Calculated properties

formula  case  theory  remark  principal value of A(⁵⁷Fe) closest to zero [MHz]  intermediate-magnitude eigenvalue of the iron-57 hyperfine A-tensor [MHz]  largest-magnitude principal component of A(⁵⁷Fe) [MHz]  core polarisation contribution to the ⁵⁷Fe Fermi contact coupling [MHz]
GaN  Fe-Zn pair (Fe_Ga–Zn_Ga), charge -1, spin 5/2, about Cs symmetry, nucleus: Fe with 4 N at 1.92 to 1.98 Å, part of the defect and with the most spin  hybrid DFT (HSE06)  transition-metal guests' couplings missed their lab check; the orbital term is left out, and may be large  -15.1  -15.1  -15.5  -27.2